Calculated properties

According to r²SCAN, the Ta4W5(310) surface in I4/mmm has a surface energy of 3.54 J/m². According to HSE06, Sn2O3 in R-3 has a volume of 18.8 Å³ per atom. According to r²SCAN, the (111) surface of CrB-type NbB in Cmcm has a surface energy of 3.14 J/m². At the r2SCAN+rVV10 level, Al31Bi16MoSb16 in C2 shows a bulk modulus of 51 GPa. According to HSE06 with spin-orbit coupling, Be4Te3Se in P-4m2 has an excess of the least direct gap over the band gap by HSE06 with spin-orbit coupling of 0.00 eV and a narrowing of HSE06's band gap by spin-orbit coupling of 0.30 eV. According to r²SCAN, Fe7O18Ti5 in P1 (remark: the magnetic order is undecided) has a largest atomic moment of 3.71 μB, a magnetisation of 0.75 T and a lead of parallel spins over the best other order of -35 meV per magnetic atom. At the HSEsol level, BeCu2SnTe4 in I-4 shows a volume of 26.3 Å³ per atom. According to r2SCAN+U+rVV10, the Fe2O14P4Sr(112) surface in P-1 has a surface energy of 0.96 J/m².